DFT results

1. Cs2BaSn2Te4 (C2/m), neutral Ba interstitial, pure-element reservoirs, 27-atom supercell: PBEsol E_form -0.37 eV